## TiSi2(111) surface reaction Si2H6* → SiH3SiH2* + H* (C54 structure, Si-terminated slab, 5.9 at./nm² of preadsorbed I), 1.36 nm² cell
RPBE//rev-vdW-DF2 results
remark: the layer has a lower arrangement that the search missed; the surface itself rearranges; the layer rearranges into a higher form than its reference, and a lower one may exist; it binds differently on the clean surface
energy of the transition state less that on the clean surface, both relative to the gas: 1.25 eV